wurtzite beryllium monoxide (P63mc), W dopant on a Be site; HSE06 hybrid DFT; minimum W–O interatomic distance in charge state +1: 1.88 Å; off-center distance of the W dopant, charge state +1: 0.33 Å; minimum W–O interatomic distance in charge state 0: 1.97 Å; off-center distance of the W dopant, charge state 0: 0.42 Å; minimum W–O interatomic distance in charge state -1: 1.97 Å; off-center distance of the W dopant, charge state -1: 0.59 Å
hafnon (hafnium(IV) silicate), W dopant on a Hf site; HSE06 hybrid DFT; minimum W–O interatomic distance in charge state -1: 2.10 Å; off-center distance of the W dopant, charge state -1: 0.34 Å; minimum W–O interatomic distance in charge state -4: 2.09 Å; off-center distance of the W dopant, charge state -4: 0.71 Å
cubic lanthanum sesquioxide (Ia-3), W dopant on a La site, at the 24d position, 6 × O at ⟨d⟩ = 2.45 Å; r2SCAN meta-GGA; minimum W–O interatomic distance in charge state 0: 1.90 Å; off-center distance of the W dopant, charge state 0: 0.81 Å; minimum W–O interatomic distance in charge state -1: 1.95 Å; off-center distance of the W dopant, charge state -1: 0.91 Å
normal spinel magnesium aluminium oxide, W dopant on an Al site; HSE06 hybrid DFT; minimum W–O interatomic distance in charge state 0: 2.09 Å; off-center distance of the W dopant, charge state 0: 0.00 Å; minimum W–O interatomic distance in charge state -1: 2.14 Å; off-center distance of the W dopant, charge state -1: 0.02 Å
zircon-type ZrSiO4, W interstitial; r2SCAN meta-GGA; minimum W–O interatomic distance in charge state +4: 1.78 Å